Simulation summary

ZnFe7 (Im-3m) (far pair) was studied in PET-OMat-S (machine-learned potential), where its pair interaction energy E_int (negative values indicate attraction) equals -0.066 eV.
the (0 0 1) scheelite lutetium vanadate surface (11.0 Å film) was studied in MACE-MPA-0+D3(BJ) (machine-learned potential), where its E_surf equals 1.00 J/m².
Within PET-MAD-S 1.6 (machine-learned potential), the (0 1 0) monoclinic Ga3AlN3P surface (Cm, No. 8) (8.3 Å film) is found to have an E_surf of 0.92 J/m².
orthorhombic In2Al2P3As (Amm2, No. 38) was studied in GGA-PBEsol, where its volume per atom equals 23.4 Å^3/atom.
Within SevenNet-l3i5 (machine-learned potential), a neutral gallium-on-indium antisite (site 5 of 5) in trigonal In5GaAs5Sb (P3m1, No. 156) (48-atom cell, from the pure elements) is found to have a ΔE_f of -0.09 eV.
The (11-20) surface of trigonal lanthanum yttriate (LaYO3) (P3m1, No. 156) (5.7 Å film) was studied in GGA-PBE, where its CBM depth below vacuum equals 1.41 eV.
Within LAK, the (1 1 0) surface of tetragonal sodium lanthanum oxide (NaLaO2) (I4_1/amd, No. 141) (10.2 Å film) (remark: doubtful: it includes the strain energy of another functional's geometry) is found to have an E_surf of 1.35 J/m².
Within optB86b-vdW, the (0 1 0) orthorhombic W2Si3Ge surface (Amm2, No. 38) (9.1 Å film) is found to have a calculated band gap E_g of 0.00 eV.
Within RPBE, the (001) surface of ZrTiO4 (P21) (15.4 Å film) (remark: doubtful: it includes the strain energy of another functional's geometry) is found to have an E_surf of 2.01 J/m².
Within DFT-LDA, a neutral nitrogen-on-aluminum antisite (site 2 of 2) in orthorhombic GaAl2N3 (Cmc2_1, No. 36) (24-atom cell, from the pure elements) (remark: doubtful: it includes the strain energy of another functional's geometry) is found to have a ΔE_f of 8.87 eV.
Within rev-vdW-DF2, O substituting for N (next to 3 Al and 3 Y) in Y2ScAlN4 (R-3m) (1 in 16) is found to have a calculated maximum gap around the Fermi energy of 0.376 eV and a calculated energy of the lowest unoccupied state relative to the highest occupied state of 0.000 eV.
Within GGA-PBEsol, monoclinic Ga2LuScO6 (Cm, No. 8) (remark: doubtful) is found to have an enthalpy of formation of -2.66 eV atom⁻¹.
tetragonal Cs2AgInCl2F4 (I4/mmm, No. 139) was studied in PET-MAD-S 1.6 (machine-learned potential), where its highest zone-center phonon frequency of the computed cell equals 449.8 cm^-1.
Within GGA-PBE, the (1 0 0) monoclinic Sc4AlN5 surface (C2/m, No. 12) (4.5 Å film) is found to have an E_surf of 3.35 J/m².
Within r²SCAN, the (1 0 0) orthorhombic CoNiSi surface (Pmn2_1, No. 31) (5.5 Å film) is found to have a workfunction of 4.92 eV.
An atomically thin sheet of monoclinic In3GaSe3S (Pm, No. 6) (2 layers) was studied in PBEsol+D3(BJ) (remark: doubtful), where its CBM depth below vacuum equals 4.65 eV.